When SiH3N(CH3)2 adsorbed on Si-terminated PtSi(011) (axes b < a < c) precovered with 3.8 N(CH3)2 per nm² (1.58 nm² cell) is calculated with rev-vdW-DF2, the minimum bond length from adsorbed-species nitrogen to surface silicon is 2.02 Å, the largest C-N bond length inside the adsorbate is 1.50 Å, the N-Si bond length of the adsorbed species is 1.82 Å and the largest Si-H bond length inside the adsorbate is 1.50 Å.